Calculated properties

crystal; symmetry; theory; result
CuBa₂Si₂O₇; P-42₁m, #113; r2SCAN meta-GGA; "mean phonon frequency ⟨ω⟩ for Ba atoms 101 cm-1; mean phonon frequency ⟨ω⟩ for Cu atoms 182 cm-1; mean phonon frequency ⟨ω⟩ for Si atoms 580 cm-1; mean phonon frequency ⟨ω⟩ for O atoms 459 cm-1"
TiPb₄O₆; Cc, #9; r2SCAN meta-GGA; "index of refraction for b-polarized light 2.191; refractive index n for polarisation along θ = 55° from z, φ = 180° from x 2.277; refractive index n for polarisation along θ = 35° from z, φ = 0° from x 2.298"